Computed values

NiB (nickel monoboride) [Pnma] by r²SCAN → closest B–B contact distance 1.78 Å, nearest-neighbour bond length d(Ni–B) 2.12 Å
UPO$_{4}$F$_{2}$ [Pmmn] by r²SCAN+rVV10 → nearest-neighbour bond length d(P–O) 1.53 Å, nearest-neighbour bond length d(U–F) 2.02 Å
Pd$_{2}$Y$_{6}$S [P2$_{1}$/c] by r²SCAN → nearest-neighbour bond length d(Y–S) 2.70 Å, nearest-neighbour bond length d(Y–Pd) 2.84 Å
Ca$_{12}$Ba$_{17}$ [I-43m] by r²SCAN → closest Ca–Ca contact distance 3.86 Å, nearest-neighbour bond length d(Ba–Ca) 4.20 Å, closest Ba–Ba contact distance 4.23 Å
PuCsF$_{3}$ [C2/m] by r²SCAN → nearest-neighbour bond length d(Pu–F) 2.32 Å, nearest-neighbour bond length d(Cs–F) 2.94 Å
Al$_{6}$Ag$_{2}$Cu [Immm] by r²SCAN → nearest-neighbour bond length d(Cu–Al) 2.48 Å, nearest-neighbour bond length d(Ag–Al) 2.61 Å
LaPt2O4 [I41/a] by r²SCAN → nearest-neighbour bond length d(Pt–O) 2.01 Å, nearest-neighbour bond length d(La–O) 2.45 Å
PuCuLiS$_{3}$ [P2$_{1}$/m] by r²SCAN → nearest-neighbour bond length d(Cu–S) 2.28 Å, nearest-neighbour bond length d(Li–S) 2.53 Å, nearest-neighbour bond length d(Pu–S) 2.67 Å
RuCaRbCl$_{6}$ [P312] by r²SCAN+rVV10 → nearest-neighbour bond length d(Ru–Cl) 2.38 Å, nearest-neighbour bond length d(Ca–Cl) 2.72 Å, nearest-neighbour bond length d(Rb–Cl) 3.23 Å
La8Co2C [C2/m] by r²SCAN → nearest-neighbour bond length d(La–Co) 2.59 Å, nearest-neighbour bond length d(La–C) 2.60 Å
C$_{13}$H$_{20}$O$_{2}$ [Cc] by r²SCAN+rVV10 → nearest-neighbour bond length d(H–O) 0.98 Å, nearest-neighbour bond length d(C–H) 1.09 Å, closest C–C contact distance 1.34 Å, nearest-neighbour bond length d(C–O) 1.42 Å
DyTbS$_{2}$Cl$_{2}$ [Pmm2] by r²SCAN+rVV10 → nearest-neighbour bond length d(Dy–Cl) 2.66 Å, nearest-neighbour bond length d(Tb–Cl) 2.67 Å, nearest-neighbour bond length d(Dy–S) 2.71 Å, nearest-neighbour bond length d(Tb–S) 2.71 Å